Task: estimate the LDA result for a Mg_Zn (q = 0) center in magnesium zinc fluoride (MgZnF4) (space group Cmmm) (24-site supercell, all Δμ = 0 relative to the elemental phases).
Answer: formation enthalpy -3.96 eV

Task: estimate the PET-MAD-S 1.6 (machine-learned potential) result for a V_Mo (q = 0) center in titanium molybdenum selenide (TiMoSe4) (space group P-6m2) (24-site supercell, all Δμ = 0 relative to the elemental phases) (remark: doubtful: it includes the strain energy of another functional's geometry).
Answer: formation enthalpy 5.05 eV

Task: estimate the PET-MAD-S 1.6 (machine-learned potential) result for a W_Nb (q = 0) center in NbWS2Se2 (space group P-6m2) (24-site supercell, all Δμ = 0 relative to the elemental phases) (remark: doubtful: it includes the strain energy of another functional's geometry).
Answer: formation enthalpy 0.74 eV

Task: estimate the PBEsol result for a Sn_i (q = 0) center in Mg2SnGeO6 (space group R3) (40-site supercell, all Δμ = 0 relative to the elemental phases).
Answer: formation enthalpy 6.54 eV

Task: estimate the SCAN result for a H_i (q = 0) center in δ-MoN (space group P6_3mc) (N-rich case, periodic cell with 32 atoms) (remark: doubtful: it includes the strain energy of another functional's geometry).
Answer: formation enthalpy 2.34 eV

Q: What does PBE+D3(BJ) give for a V_Te (q = 0) center (next to 1 Cd and 3 Zn) in cadmium zinc telluride (CdZnTe2) (space group R3m) (28-site supercell, all Δμ = 0 relative to the elemental phases) (remark: doubtful: it includes the strain energy of another functional's geometry)?
A: The formation enthalpy is 3.02 eV.

Task: estimate the MACE-MPA-0+D3(BJ) (machine-learned potential) result for a V_S (q = 0) center in Zn2SSe (space group R3m) (28-site supercell, all Δμ = 0 relative to the elemental phases).
Answer: formation enthalpy 3.97 eV

Q: What does SevenNet-l3i5 (machine-learned potential) give for a V_O (q = 0) center (next to 2 Al and 1 Ga) in monoclinic GaAlO3 (30-site supercell, all Δμ = 0 relative to the elemental phases)?
A: The formation enthalpy is 6.25 eV.

Task: estimate the PBEsol result for a neutral C vacancy in CSi7 (space group P-4m2) (32-atom cell, C-rich).
Answer: formation enthalpy 0.44 eV

Q: What does PBE+D3(BJ) give for a neutral S-on-Sb antisite in BiSbS3 (space group P-1) (30-atom cell, from the pure elements)?
A: The formation enthalpy is 1.47 eV.

Q: What does SevenNet-0+D3(BJ) (machine-learned potential) give for a K_i (q = 0) center in potassium aluminum fluoride (K2AlF5) (space group P4/mmm) (32-site supercell, all Δμ = 0 relative to the elemental phases)?
A: The formation enthalpy is -1.80 eV.

Task: estimate the LDA result for a V_Al (q = 0) center (site 1 of 3) in indium gallium aluminum nitride (InGa2Al3N6) (space group Cm) (36-site supercell, all Δμ = 0 relative to the elemental phases) (remark: doubtful: it includes the strain energy of another functional's geometry).
Answer: formation enthalpy 9.78 eV